First-principles data

Formula & Symmetry & System & Method & Remark & Result \\
\hline
ZrHfO₄ & Pc & C(O) center, O position, neighbour shell 1 Hf + 2 Zr averaging 2.11 Å, spin moment 1 μB at q = +1, 0 μB at q = 0, metastable at q = +1 & HSE06 & one charge is never the lowest (negative U); such values missed their lab check & PL FWHM (0 K, electron capture, initial charge +1) 0.50 eV \\
diamond (C) & - & Y(C) center, total magnetization (μB): 1 for q = +2, 0 for q = +1 & HISS & may be a broken-symmetry spin state; the spin is unsure; such values missed their lab check & PL FWHM (0 K, electron capture, initial charge +2) 0.15 eV \\
MgO & Fm3̄m & Ni(Mg) center, total magnetization (μB): 0 for q = +2, 1 for q = +1 & HISS & a lower electronic state was found; such values missed their lab check & PL FWHM (0 K, electron capture, initial charge +2) 0.79 eV \\
monoclinic HfO2 & P21/c & interstitial W, net spin 1 μB at charge +3 and 0 μB at charge +2 & HISS & such values missed their lab check & PL FWHM (0 K, electron capture, initial charge +3) 0.47 eV \\